Computed values

1. hexagonal Ni6MoSi6 (P6/mmm, no. 191), +1.2% (0001) biaxial strain: DFT (LDA) (remark: doubtful) DOS within ~0.4 eV of E_F 0.427 states/eV per atom